DFT results

PBEsol predicts that N substituting for Se in La5GaSe4 [I4/m] (1 in 12) has a density of states N(E) averaged over approximately EF ± 0.4 eV of 0.485 states/eV per atom. SCAN+rVV10 predicts that Ru substituting for Pd in TiPdGe [P31m] (1 in 9) (remark: doubtful: the average over energy may be far from the value at the Fermi level itself, and can even change the other way) has a density of states N(E) averaged over approximately EF ± 0.4 eV of 0.590 states/eV per atom.